DFT results

[B3LYP-D4/C-PCM with no outer waters] aqueous [CoF2(OH)(H2O)]⁻ ion, tetrahedral, quartet: distance from the most positive H to its bonded O atom = 0.972 angstrom, zero-point energy = 102.5 kJ mol⁻¹, coordination number of Co = 4
[r2SCAN+rVV10] 2-atom tungsten cluster on the α-cristobalite SiO2(101) surface functionalized with 4.9 Si-CH3 groups/nm², unreacted with the surface (remark: this method missed its lab check): energy of the heaped or upright form less the flat-lying form = -0.09 eV